First-principles data

| crystal | space group | functional | mean bond length at the P site for 4-fold coordination [angstrom] |
|---|---|---|---|
| Al1 Ga1 In2 P4 | No. 8 | GGA-PBEsol | 2.456 |